First-principles data

Sc3AlN4 (space group C2/m), (010) surface, 6.2 Å film by PBE -> IP 3.53 eV